The (0 1 0) face of TaW (space group Cmmm, No. 65) (4.6 Å thick) was studied in PBE, where its electron work function equals 4.71 eV.